We ran DFT (PBEsol) on Mg2GeO4 (No. 122) and found that its electron effective mass m* is 0.35 mₑ.
We ran DFT (PBEsol) on MoRu5 (No. 189) and found that its volume is 13.6 Å^3/atom.